bare (111)-oriented copper surface, surface Cu atom (bonded to 9 Cu, and to C of the adsorbate; 0.1 Å above the adsorbate-free surface's top heavy atom; Cu-Cu 2.52 to 2.56 Å, Cu-adsorbate C 1.84 Å) beside reacted Cr(CO)6 (split into C5CrO5 (on Cu) and CO (on Cu)), at a coverage of 1.14/nm² by r2SCAN ΔSCF on r2SCAN+rVV10 geometries (remark: its lab check passed, but had no case like this; other products may be lower) => core-level Cu 2p3/2 binding energy (from the Fermi level, calibrated to one measured line) 933.44 eV, core-level Cu 2p3/2 binding-energy shift (relative to the substrate's own line) 0.64 eV, initial-state part of the Cu 2p3/2 shift (relative to the substrate's own line) 0.99 eV, final-state (screening) part of the Cu 2p3/2 shift (relative to the substrate's own line) -0.35 eV